We ran the study of adsorption in HSE06 (starting from r2SCAN's structures) on the (130) facet of orthorhombic Ta₄GaC₂ (Cmcm) and found that its H adsorption energy (HSE06) is -1.23 eV, its Cl adsorption energy (HSE06) is -2.30 eV and its E_ads(H) − E_ads(Cl) (HSE06) is 1.07 eV.
We ran r2SCAN+U on monoclinic Ba₂V₃O₉ (Cc) and found that its total magnetic moment per atom is 0.00 μB per atom.
When rhombohedral SrSn₃Se₄ (R3̄m) is calculated with r²SCAN, the formation energy per atom is -0.87 eV/atom.
We ran r2SCAN+rVV10 on BiSc3Te2 (Immm) and found that its bulk modulus B_0 is 68 GPa.
We ran HSE06 on CdSnAsP (I212121) and found that its calculated direct band gap is 0.75 eV.
When the (201) surface of Ba15MgO4F24 (Cm) is calculated with r²SCAN, the E_surf is 0.37 J/m^2.
We ran r2SCAN+rVV10 on Sr3Sn4Sb (Cmc21) and found that its V/N is 31.1 Å³/atom.
We ran MS2 on orthorhombic LaPd₂Al₁₀ (Fmmm) and found that its calculated density is 4.64 g/cm^3 and its electronic DOS g(E_F) is 0.38 per eV per atom.
When hexagonal VFeB (P6̄2m) is calculated with r²SCAN, the calculated density is 6.87 g/cm^3, the decomposition energy (negative if stable) is 107 meV per atom, the cohesive energy (E_coh) is 5.67 eV/atom and the electronic DOS g(E_F) is 0.58 per eV per atom.
When the (110) surface of Heusler Co2NbAl (Fm-3m) (slab: large) is calculated with RPBE, the energy of sulfur adsorption with the revised Perdew–Burke–Ernzerhof (RPBE) functional is -2.74 eV.
When Hf3MnN (Cmcm) is calculated with r²SCAN, the calculated density is 12.25 g/cm^3, the decomposition energy (negative if stable) is 35 meV per atom, the cohesive energy (E_coh) is 6.32 eV/atom and the electronic DOS g(E_F) is 0.66 per eV per atom.
We ran r2SCAN+rVV10 on orthorhombic Zn₂GaPN₄ (Pmn2₁) and found that its total magnetic moment per atom is 0.00 μB per atom.